DFT results

reaction H$_2$O$_2$ + Sn(OH)$_3$(OSnF$_3$) → SnF$_3$(OOH) + Sn(OH)$_4$ in aqueous solution, 1 M undissociated species in pure water, implicit solvent only | LC-ωPBE-D3(BJ)/SMD//B3LYP-D4 (remark: checked against only a few measurements) | Gibbs energy of reaction at 25 °C 28.9 kJ/mol
CuAu-I ordered In$_{0.5}$Ga$_{0.5}$As (P$\bar{4}$m2), (Sn$_\text{In}$–v$_\text{As}$) defect complex, In and Ga in alternate (001) planes (the real alloy is mostly random), charge 0, atom: In with 3 As at 2.71 to 2.93 Å, 1 Ga at 2.90 Å and 1 Sn at 3.23 Å, 1.8 Å from the defect | PBEsol ΔSCF on r²SCAN geometries (remark: such values missed their lab check, which had only other elements; one k-point can split like atoms by about 0.3 eV) | core-level In 3d binding-energy shift (relative to the perfect crystal) -0.11 eV